{"formula": "W4Mo3", "sg": "C2/m, monoclinic", "xc": "BEEF-vdW", "electronic density of states near the Fermi level (within about 0.2 eV) [states/eV per atom]": 0.523}
{"formula": "TaCr3Al2C2", "sg": "P3m1, trigonal", "case": "neutral interstitial O (O_i), 32-atom cell, from the pure elements", "xc": "TM", "remark": "doubtful: it includes the strain energy of another functional's geometry", "formation energy [eV]": -2.32}
{"formula": "CsSmS2(11-20) surface", "sg": "R-3m, rhombohedral", "case": "4.2 Å film", "xc": "GGA-PBEsol", "calculated band-gap energy [eV]": 0.00}
{"formula": "Ag3AsO4", "sg": "P-43n, cubic", "case": "Ta-for-As substitution (Ta_As), 25% Ta", "xc": "LDA", "electronic density of states near the Fermi level (within about 0.4 eV) [states/eV per atom]": 0.312}